First-principles data

Q: What does r2SCAN meta-GGA give for Co2YSi2 (I4/mmm)?
A: The formation energy is -0.76 eV/atom.

Q: What does r2SCAN+rVV10 give for W4CsS8 (P-1)?
A: The formation energy is -0.92 eV/atom.

Task: estimate the r2SCAN+rVV10 result for BiClF2 (R3m).
Answer: formation energy -2.15 eV/atom

Task: estimate the r2SCAN meta-GGA result for BaBe2Si2 (I4/mmm).
Answer: formation energy -0.12 eV/atom

Q: What does r2SCAN meta-GGA give for Au3AcBa2Si3 (P-6m2)?
A: The formation energy is -0.75 eV/atom.

Task: estimate the HSE06 hybrid DFT result for indium antimonate (I4_1md).
Answer: formation energy -1.50 eV/atom

Q: What does r2SCAN+rVV10 give for CuNaS (P6_3/mmc)?
A: The formation energy is -0.79 eV/atom.

Q: What does r2SCAN meta-GGA give for Ga2Ir3Y (P6/mmm)?
A: The formation energy is -0.71 eV/atom.

Q: What does r2SCAN+rVV10 give for Pb3CN2S2 (C2/m)?
A: The formation energy is -0.22 eV/atom.

Q: What does r2SCAN meta-GGA give for W2ThSiC (Cmcm)?
A: The formation energy is -0.43 eV/atom.

Q: What does r2SCAN+rVV10 give for AgLi4Cl5 (I4/mmm)?
A: The formation energy is -1.81 eV/atom.

Q: What does r2SCAN+rVV10 give for Ag11Sb5Si6Te22 (C2)?
A: The formation energy is -0.07 eV/atom.

Q: What does r2SCAN meta-GGA give for ZnAs2N4 (Fd-3m)?
A: The formation energy is 0.30 eV/atom.

Task: estimate the r2SCAN meta-GGA result for magnesium fluosilicate (R-3).
Answer: formation energy -3.61 eV/atom

Task: estimate the rev-vdW-DF2 result for IBrCl2 (P-1).
Answer: formation energy -0.24 eV/atom

Q: What does r2SCAN meta-GGA give for AlTaSc2C2 (P6_3/mmc)?
A: The formation energy is -0.72 eV/atom.

Task: estimate the r2SCAN meta-GGA result for MgLi2Ge3 (I4_1/amd).
Answer: formation energy -0.17 eV/atom

Task: estimate the DFT (PBEsol) result for HgRuRbAs (P4/nmm).
Answer: formation energy -0.30 eV/atom

Task: estimate the r2SCAN meta-GGA result for MgBi2Tl2Te5 (P3m1).
Answer: formation energy -0.48 eV/atom

Q: What does r2SCAN+rVV10 give for CuRaSF (P4/nmm)?
A: The formation energy is -2.22 eV/atom.

Q: What does DFT (PBE) give for cesium nitridotrioxoosmate(VIII) (C2/m)?
A: The formation energy is -1.01 eV/atom.

Task: estimate the r2SCAN+rVV10 result for Ba2GeBr6 (P31m).
Answer: formation energy -1.87 eV/atom

Q: What does r2SCAN meta-GGA give for LaZnGaO4 (I-4)?
A: The formation energy is -2.45 eV/atom.

Task: estimate the DFT (PBEsol) result for BiYBa2O6 (R-3).
Answer: formation energy -2.52 eV/atom

Q: What does HSE06 hybrid DFT give for SnCa4S5 (I4/mmm)?
A: The formation energy is -1.92 eV/atom.

Task: estimate the DFT (PBE) result for Ra2Pd2Ag (Immm).
Answer: formation energy -0.39 eV/atom

In experiments on AgBiSe2 (P-3m1), the formation enthalpy is -94.1 kJ/mol (298 K, EMF).
Task: estimate the r2SCAN meta-GGA result for rhombohedral silver bismuth diselenide (R-3m).
Answer: formation energy -0.32 eV/atom

Task: estimate the r2SCAN+rVV10 result for BiHgLi2 (Fm-3m).
Answer: formation energy -0.41 eV/atom

Task: estimate the r2SCAN+rVV10 result for PbRb2O3 (Cmc2_1).
Answer: formation energy -1.40 eV/atom

Task: estimate the r2SCAN meta-GGA result for Tl2LuLi (F-43m).
Answer: formation energy -0.02 eV/atom

Task: estimate the rev-vdW-DF2 result for CuAlBr4 (P-42c).
Answer: formation energy -0.85 eV/atom

Q: What does r2SCAN meta-GGA give for ordered Mg1.5Cd1.5Ag6Al (R-3m)?
A: The formation energy is -0.10 eV/atom.